Calculated properties

a-Al2O3/a-InGa3Zn2O8 stack, added Sn atom (bonded to 3 O at 2.07 to 2.28 Å; 0.8 Å into the amorphous InGa3Zn2O8 from the interface) at Sn on Ga's site with added H (charge 0; 1.1 Å into the amorphous InGa3Zn2O8 from the interface) in a stack by HSE06 hybrid DFT (remark: one small model of the interface) -> q_IAO(Sn) in the ground state 1.01 e
ordered In0.25Al0.75As [P-43m], Cu_Al defect, alloy with ordered site occupancies by DD-RSH-CAM (remark: less sure for a partly filled d or f shell; this method missed its lab check) -> (0/-) level relative to the valence band maximum 0.26 eV, (0/-) level's depth below the conduction band minimum 2.00 eV, (-/2-) level relative to the valence band maximum 1.42 eV, (-/2-) level's depth below the conduction band minimum 0.84 eV
the reactant complex of the gas-phase protolysis MoF5 + (CH3)3CNH2 → Mo((CH3)3CNH)F4 + HF, doublet by ωB97X-D3(BJ) -> d(H–F) for the bond formed by the reaction 2.46 Å, Mayer bond order of the new H–F bond made by the reaction 0.00
diamond cubic silicon [Fd-3m], Cr_i-Al_Si complex, energetically preferred configuration in each charge state by r2SCAN meta-GGA -> defect relaxation volume in charge state +1 at EF = E_VBM 11.3 Å3, defect relaxation volume in charge state +1 at EF = E_CBM 8.4 Å3, lower bound over defect orientations of the formation energy change per unit tensile biaxial strain in the (001) plane, charge +1, Fermi level at VBM -104 meV/%, largest (most positive) strain derivative of the formation energy among defect orientations, (001) biaxial tension, charge state +1, Fermi level at the valence band maximum -50 meV/%, strain derivative of the defect formation energy for uniaxial stress along [110] (tensile strain positive), charge state +1, EF at the VBM, minimum over defect orientations -61 meV/%, max. dE_f/dε over orientations (uniaxial stress ∥ [110], tensile ε > 0, q = +1, EF = E_VBM) -2 meV/%
Ge(100)-(2×1) slab, one SH plus one H per dimer, every SH on the same row side, etch step (*Ge)2(*GeH)Ge(SH) + HBr(g) → (*Ge)2GeBr(SH) + *GeH2 (HBr breaking the Ge-Ge dimer bond), Ge site with initial Ge–S 2.26 Å and Ge–Ge 2.45/2.46/2.50 Å, 1.28 nm² cell by ωB97M-V//r²SCAN+rVV10 (remark: r2SCAN+rVV10 missed its lab check on barriers; a lower path may exist) -> reaction barrier with respect to the adsorbed reactant 1.43 eV, ETS relative to the separated reactants 1.18 eV, transition-state energy relative to the final state, ETS − EFS 1.26 eV
a shorted capacitor of wurtzite Al0.86B0.14N (0001) between Ir(111) electrodes, 8 cation planes thick, ordered alloy with zigzag chains of the rarer cation, fcc Ir strained to fit the film, abrupt single-domain model, at the interface that the polarization points toward by r²SCAN+rVV10 (remark: not checked against measurements) -> interfacial separation (outermost film cations to first electrode plane) 2.41 Å, Δz_buckling (first electrode layer) 0.21 Å, electrode Bader charge (half nearest the interface) -6.51 e/nm², ⟨q_Bader⟩ of the film's outermost N atoms -2.32 e, height of the film's outermost N atom relative to its last cation plane -0.03 Å
ordered Hf0.5Zr0.5O2 [Pc], Al_Zr defect, total spin moment of 1 μB in the 0 charge state and 0 μB in the -1 charge state by r2SCAN meta-GGA (remark: the same atoms are lower as another defect; this method missed its lab check) -> (0/-) level relative to the valence band maximum 0.36 eV, (0/-) level's depth below the conduction band minimum 4.11 eV
amorphous mixed oxide of indium, gallium and zinc in the atomic proportions 3:2:1, O atom (bonded to 3 In and 1 Ga; 2.98 Å from the defect) at an O vacancy (charge +2; the missing O was bonded to 3 In and 1 Ga; nearest metals In at 2.3 Å, In at 2.4 Å, Ga at 2.4 Å, In at 2.5 Å and Ga at 3.7 Å) by HSE06 on r²SCAN geometries (remark: such values missed their lab check; a learned potential made the glass) -> C_Q (e²qQ/h) of ¹⁷O -1.83 MHz
Pd substituting for one Si atom at a depth of 4.6 Å in Si-terminated NiSi2(111) by BEEF-vdW on rescaled rev-vdW-DF2 geometries (remark: the same calculation in rev-vdW-DF2 missed its lab check on pure metals) -> formation energy of substitutional Pd on the Si site (referenced to the elemental solids) -0.50 eV
4H-silicon carbide [P63mc], Tc_Si defect, 4H polytype, charge +1, spin 1, on the quasi-cubic site of Si, about C3v symmetry, nucleus: C with 4 Si at 1.87 to 1.89 Å, 4.38 Å from the atom with the most spin, mean of 6 alike by PBEsol on HSE06 geometries -> ¹³C isotropic hyperfine parameter a_iso 1.11 MHz, ¹³C anisotropic hyperfine parameter b (A∥ = a + 2b) 0.41 MHz, local spin population from Voronoi analysis 0.005 electrons
Hf(OiPr)4 adsorbed on Si0.5Ge0.5(100)-(2×1), with one H on each dimer atom, molecular adsorption, coverage 0.41 nm⁻² by r²SCAN+rVV10 (remark: one random arrangement of the alloy; at best metastable, as a reacted form is lower in r2SCAN+rVV10) -> q_ads (Bader, net) -0.03 e, vacuum level shift ΔE_vac due to adsorption -0.31 eV
hexagonal lanthanum oxide, Co_La defect, μ_tot(q = -1) = 3 μB, μ_tot(q = -2) = 2 μB, q = -2 in a metastable atomic configuration by HISS (remark: it has rearranged away from the named sites; the host also self-traps holes; such values missed their lab check) -> vertical optical emission energy, defect to valence band, charge -2 before capture 3.10 eV
indium phosphide [F-43m], As_In at the P core of the 90° Shockley partial dislocation, Burgers vector 1/6⟨112⟩, line along ⟨110⟩, glide plane (111), core structure: glide set, with the double-period reconstruction, one defect per 16.7 Å of line by r2SCAN meta-GGA (remark: not checked against measurements) -> core-site defect level (0/-2) above bulk Ev 0.82 eV, charge transition level ε(+2/+1) in the bulk, relative to the VBM 0.32 eV, charge transition level ε(+1/0) in the bulk, relative to the VBM 0.64 eV
aqueous Si-N scission with HF2⁻ as the etching species (Si(OH)3-N(CH3)SiH3 cluster for SiCN), 3 additional explicit H₂O, etchant at 1 mol L⁻¹, associative reaction path by ωB97M-V/SMD//B3LYP-D4 (remark: this method missed its lab check; ωB97M-V's Si-N barriers are far below those from measured etch rates) -> Gibbs free energy of activation ΔG‡ at 25 °C for the greatest climb from the reactants or any previously reached minimum 50.9 kJ/mol, per-bond log10 TST rate (rate in s⁻¹) for 1 M etchant at T = 25 °C 3.9, dilute-limit log k at 25 °C (k = second-order Eyring rate constant per bond in M⁻¹ s⁻¹) 3.9
rutile (titanium dioxide), Mo_Ti defect, total spin moment of 1 μB in the +1 charge state and 2 μB in the 0 charge state by HISS (remark: depends on the cell's size; such values missed their lab check) -> vertical transition energy for radiative electron capture, initial charge state +1 0.25 eV, vertical photoionization energy for electron emission from charge state 0 2.36 eV
sinoite (disilicon dinitride oxide), P_Si-F_O complex, charge +1, spin 1/2, about C1 symmetry, nucleus: N with 1 P at 1.64 Å and 2 Si at 1.76 to 1.77 Å, 1.64 Å from the atom with the most spin by r²SCAN on HSE06 geometries (remark: in a test radical the isotropic part was over 25% off the all-electron value) -> ¹⁴N isotropic hyperfine coupling constant 18.4 MHz, ¹⁴N anisotropic hyperfine constant b (A∥ = a + 2b) 5.74 MHz
monoclinic hafnium oxide, Sn_Hf-Ca_Hf complex, charge -1, spin 1/2, about C1 symmetry, nucleus: Hf with 7 O at 2.04 to 2.21 Å, 3.14 Å from the atom with the most spin by DD-PBE0 on HSE06 geometries (remark: this charge is never the stable one) -> local spin population from Voronoi analysis -0.005 electrons
gas-phase abstraction reaction of Br atoms with Ga(C2H5)3 to give Ga(CH3CH)(C2H5)2 and HBr by ωB97M-V//ωB97X-D3(BJ) (remark: this method missed its lab check on activation energies; the saddle lies below the separated products; a lower saddle may exist) -> enthalpy of the doublet transition state relative to the separated reactants at 298 K 18.2 kJ/mol
hydroxylated α-Al2O3(0001), with 15.3 bridging OH per nm², W atom (in F4W; bonded to 4 F, and to 3 O of the surface) of the adsorbed product of the step O-H* + O-WF5* → (O)2WF4* + HF (earlier: WF6 binds at O-H and loses F as HF), coverage 0.73 per nm² by r²SCAN on r²SCAN+rVV10 geometries (remark: the product may have lower forms) -> W Bader charge (ground state) 3.27 e
Ta4N5 [I4/m], interstitial Ti diffusion by HSE06 on r²SCAN geometries (remark: not checked against measurements) -> upper bound on the barrier to 3D long-range migration, Em 5.48 eV
wurtzite gallium nitride, Mg_Ga-As_N complex, charge 0, spin 1/2, about C3v symmetry, nucleus: N with 3 Ga at 1.91 to 1.93 Å and 1 Mg at 2.00 Å, 3.24 Å from the atom with the most spin, mean of 3 alike by r²SCAN on HSE06 geometries -> ¹⁴N nuclear quadrupole coupling constant -1.88 MHz, local spin population from Voronoi analysis 0.071 electrons
C2H5 adsorbed on Ir(111) precovered with 2.5 Me-amd per nm², 1.61 nm² cell, Me-amd: N,N'-dimethylacetamidinate by rev-vdW-DF2 (remark: this method missed its lab check on clean surfaces) -> formation energy w.r.t. CH4(g) + H2(g) 0.82 eV
decomposition of Al(CH3)3F* to Al(CH3)2F* + CH3* on D0₂₃-structured (I4/mmm) ZrAl3(110) with Al termination by harmonic transition-state theory on RPBE//rev-vdW-DF2 (remark: no saddle was found on the path) -> log₁₀ of the forward rate constant kf (s⁻¹) at 200 °C 10.3, log₁₀ of the forward rate constant kf (s⁻¹) at 300 °C 10.8, log₁₀ of the forward rate constant kf (s⁻¹) at 400 °C 11.2, log10 of the reverse rate constant in s⁻¹ at 300 °C, per site at unit coverages 6.9
InN(0001)-(2×2)-In_ad, clean surface, neutral B atom on In's site, in-plane supercell area 1.30 nm² by RPBE//r²SCAN+rVV10 (remark: r2SCAN+rVV10 missed its lab check; includes a rearrangement of the surface) -> segregation energy from the fifth atomic layer to an adatom's place (negative if favourable) 0.71 eV, segregation energy E(adatom-bearing top-layer site) − E(atomic layer 5) -1.73 eV
titanium nitride [Fm-3m], adsorbed N* on the (100) facet, unreconstructed, with the step along [010], on the vicinal (501) surface with terraces 10.5 Å wide, one N per 8.4 Å of step, with N at the step, bonded to 1 N of the step's foot, 1 Ti of the step's foot and 1 Ti of the terrace by GGA-PBEsol (remark: not checked against measurements; on a coarse k-mesh; may be a saddle) -> energy above the most favorable binding site at the step 1.60 eV
amorphous InGaZnO4 with a low mass density of 4.75 g cm⁻³, O atom (bonded to 1 In and 2 Ga; 3.84 Å from the defect) at two interstitial H from a split H2 (charge 0; as one H on metal and a hydroxyl; the metals nearest to either H are Zn at 1.9 Å, In at 1.9 Å, Ga at 2.4 Å, In at 2.5 Å and Zn at 3.2 Å) by r2SCAN meta-GGA (remark: such values missed their lab check; a learned potential made the glass) -> C_Q (e²qQ/h) of ¹⁷O 4.07 MHz, quadrupole asymmetry parameter η 0.34
cubic Y2O3 [Ia-3], N on O's site next to a vacancy of Y, charge +4, C1 symmetry, local vibrational mode: the 3rd highest of 6, mostly of atoms other than the defect's N by PBEsol at r²SCAN's lattice (remark: its lab check passed, but had no case like this) -> harmonic vibrational frequency 1056 cm^-1
a-SiO2 terminated by OSi(CH3)3 (2.1 nm⁻²) and OH (2.1 nm⁻²), C atom (in C6H10; bonded to 3 H and C; one of 2 alike) of reacted 3-hexyne (turned into C7H13 (with CH3 from the slab, on Si)), surface coverage 0.69 nm⁻² by HSE06 ΔSCF on r²SCAN+rVV10 geometries (remark: not checked against measurements; one small patch, and a learned potential made the glass; the surface is metastable, as it has a lower form; other products may be lower) -> core-level C 1s binding-energy shift (relative to C bonded to 3 H and C in gaseous hexyne) -1.07 eV
unsupported (-111) nanosheet comprising 6 cationic layers of m-ZrO2 (P21/c), bare slab, 2 Y_Zr + 1 V_O per 44 Å² cell, Y in the 2nd cation layer by r²SCAN+rVV10 (remark: this method missed its lab check; includes a move of the O vacancy to the surface) -> ΔE_seg of Y from the middle of the slab (favorable if < 0) -0.547 eV per Y
water attack on a Si(OH)3-CH2SiH3 cluster representing SiC or SiCO with Si–C bond rupture in aqueous medium, associative route in pure H₂O, 6 explicit waters in addition to the reactants by ωB97M-V/SMD//B3LYP-D4 (remark: this method missed its lab check) -> E_elec(RC) rel. to isolated reactants -56.9 kJ/mol, electronic energy of TS1 (Si–O bond formation) relative to the isolated reactants -0.9 kJ/mol, electronic energy change on forming the intermediate adduct from the isolated reactants -3.6 kJ/mol, TS2 electronic energy referenced to the free reactants (Si-C bond-breaking step involving 2 H transfers) 114.9 kJ/mol, E_elec(PC) rel. to isolated reactants -123.5 kJ/mol
additional Cl atom in a-Ru72B28, one model cell, bottleneck saddle of the easiest infinite path, saddle neighbours Ru 2.16/2.16/2.19/2.67 Å, ZPE not included by PBEsol on rescaled r²SCAN geometries (remark: not checked against measurements; a most stable site has a host atom moved to another place, and a lower one may have been missed; one hop may have a higher saddle; for H in metallic glasses such barriers are mostly above the measured ones; a learned potential made the glass) -> Ea,diff 2.88 eV
bare NiAl(110), ordered monolayer of the carboxylic acid C11H5F17O2 (R-COOH → RCOO* + ½ H2, R = 1H,1H,2H,2H-perfluorodecyl), 3.46 molecules per nm², 2 per cell by rev-vdW-DF2 (remark: this kind of calculation missed its lab check; such tilts were far too large) -> average inclination of the tails to the substrate normal 31 degrees